Computed values

According to PBEsol, double perovskite MgLa2ZrO6 (+1.5% uniaxial strain along [100]) has a lattice parameter a of 5.720 Å, a b-axis length of 5.733 Å, a length of lattice vector c of 9.813 Å, a calculated density of 6.194 g/cm3, an average distance from each atom to its closest neighbor of 2.148 Å and a shortest center-to-vertex distance in the Zr coordination polyhedron of 2.086 Å.
According to rev-vdW-DF2, GeSb2Se2Te2 in R3m (-1% uniaxial strain along [11-20]) has a lattice parameter a of 4.158 Å, a length of lattice vector c of 40.12 Å, a calculated density of 6.088 g/cm3, an average distance from each atom to its closest neighbor of 2.871 Å, a shortest center-to-vertex distance in the Te coordination polyhedron of 2.809 Å and a maximum first-shell Te–neighbour separation r_max of 3.183 Å.
At the PBE level, ordered NiGe0.25Si0.75 in R3 (-3% biaxial strain in the (0001) plane) shows a theoretical bandgap energy of 0.00 eV.
At the PET-OMat-S (machine-learned potential) level, WMoO6 in Fm-3m shows a modulus of rigidity (Hill average) of 117.9 GPa, a Hill Young's modulus EH of 296.8 GPa, an elastic stiffness c11 of 538.0 GPa, an elastic stiffness c12 of 38.58 GPa, an elastic stiffness c44 of 67.54 GPa and a Poisson's ratio νH in the Hill approximation of 0.259.
At the rVV10 level, HgGe2Br6 in P-3m1 shows a calculated density of 5.059 g/cm3, an average distance from each atom to its closest neighbor of 2.869 Å, a lattice parameter a of 4.079 Å, a length of lattice vector c of 18.80 Å and an average distance from the Hg site to its 6 nearest neighbors of 2.875 Å.
According to LDA (VWN), H-phase Ti2AlC (at 9 GPa) has a density of electronic states g(E) within roughly 0.2 eV on either side of the Fermi level of 0.349 states/eV per atom.
According to PBE+D3(BJ), Mo3ReS6Se2 in Cm (-0.75% biaxial strain in the (100) plane) has a density of electronic states g(E) within roughly 0.4 eV on either side of the Fermi level of 0.226 states/eV per atom, a strain energy of 1.467 meV per atom and a direction-averaged in-plane stress σip (positive for tension) of -1.697 GPa.
At the PW91 level, a sheet of ordered MoSe1.75S0.25 (+1% biaxial strain in its plane) shows a theoretical direct band gap of 1.471 eV.